- baddeleyite (ZrO$_{2}$), Mo substitutional on Zr, charge 0, spin 1, about C1 symmetry, nucleus: Mo with 7 O at 2.02 to 2.21 Å, part of the defect and with the most spin: PBEsol on HSE06 geometries (remark: transition-metal guests' couplings missed their lab check; the orbital term is left out, and may be large) ⁹⁵Mo Fermi contact coupling 61.7 MHz, molybdenum-95 axial hyperfine coupling b (A∥ = a + 2b) -9.11 MHz